With r2SCAN meta-GGA, we obtain for the (310) surface of Nb a work function of 3.69 eV. Experiment gives the (310) surface of Nb (Im-3m) a work function of 4.18 eV (single crystal, (310) face, thermionic emission). With r2SCAN meta-GGA, we obtain for the (211) surface of B2 HfOs a work function of 3.59 eV. With r2SCAN meta-GGA, we obtain for the (10-10) surface of NiAs-type NbS [P63/mmc] a work function of 4.07 eV. Calculations on the (211) surface of tantalum niobium germanide Ta4NbGe3 [I4/mcm] with r2SCAN meta-GGA yield a work function of 4.30 eV. Calculations on the (101) surface of CaMgPd intermetallic [Pnma] with r²SCAN+rVV10 yield a work function of 3.00 eV. Calculations on the (02-1) surface of cobalt nickel silicide CoNi7Si8 [P-1] (non-spin-polarized) with DFT (PBEsol) yield a work function of 5.00 eV. Calculations on the (105) surface of CaIrGe2 [Immm] with r2SCAN meta-GGA yield a work function of 3.37 eV. Calculations on the (310) surface of Co3Be5 intermetallic [Cmmm] (non-spin-polarized) with r2SCAN meta-GGA yield a work function of 4.46 eV. With r²SCAN+D4, we obtain for the (10-11) surface of Bi4TeS2 [R-3m] a work function of 4.42 eV. With DFT-LDA, we obtain for the (221) surface of Ni2NbSn intermetallic [Fm-3m] (non-spin-polarized) a work function of 4.85 eV. Calculations on the (0001) surface of Sn4As3 [R-3m] with r2SCAN meta-GGA yield a work function of 4.59 eV. With r2SCAN meta-GGA, we obtain for the (31-1) surface of Nb3WMo6 intermetallic [P21/m] a work function of 4.52 eV.